Computed values

Formula  Symmetry  System  Functional  Remark  Result
Sc2MnTiO6  R3, no. 146  Cu atom occupying a Mn lattice site (Cu_Mn), on 1 of 4 sublattice sites  DFT-r2SCAN  doubtful: the moment doesn't fit the electron count, so bands are partly filled on this k-mesh  computed largest energy gap near the Fermi level 1.853 eV; computed energy gap between occupied and unoccupied states 0.000 eV
RhCoZnSn  F-43m  Mn substituting for Co, 25% Mn  DFT-HSE06  doubtful  total spin moment per cell 8.809 Bohr magnetons
Ta3NbC2N2  P-6m2  (11-20) surface, 4.5 Å film  DFT-r2SCAN  -  work function φ 4.15 eV
Sc2AlNbO7  Cm  -  DFT-PBEsol  -  lowest ω_opt(Γ) (< 0 if imaginary) 88.33 cm-1
ScBi3O6  P21/c, no. 14  -  DFT-HSE06  -  a 5.666 Å; lattice constant b 6.200 Å; c-axis lattice parameter 9.983 Å; calculated density 8.752 g/cm³; mean nearest-neighbour distance 2.163 Å; β (conventional cell) 123.8 °
CaMg5Y4  P4/mmm  (101) surface, 11.1 Å film  DFT-r2SCAN  -  surface formation energy 1.02 J m-2
Ta3Mo  P21/m, no. 11  -  PET-OMat-S (machine-learned potential)  -  formation enthalpy -0.10 eV/atom
TiNi4Au  F-43m, no. 216  neutral vacant Ti site (Va_Ti), 24 atoms per supercell  DFT-HSE06  -  electronic density of states near the Fermi level (within about 0.4 eV) 0.516 states/eV per atom
BaAuBiSe3(001) slab  P21/m, no. 11  9.1-Å-thick slab  TASK  -  electron affinity χ 3.24 eV
HgTl(110) slab  Pm-3m, no. 221  5.3-Å-thick slab  r2SCAN+SOC  -  work function φ 3.94 eV
V5GaGe2(101) slab  I4/mcm, no. 140  4.3-Å-thick slab  DFT-HSE06  -  work function φ 4.34 eV
Sr4BiP2  I-42d, no. 122  Eu atom occupying a Sr lattice site (Eu_Sr), on 1 of 16 sublattice sites  DFT-PBEsol  -  electronic density of states near the Fermi level (within about 0.4 eV) 0.860 states/eV per atom; electron spin polarization in an energy window around EF 24.58 %; total spin moment per cell 6.01 Bohr magnetons; largest single-site spin moment (m_max) 6.586 Bohr magnetons